Simulation summary

We ran DFT (r2SCAN) on Zr2Fe3Ni (P-43m) and found that its mean formation energy of a set of vacancies is 2.19 eV.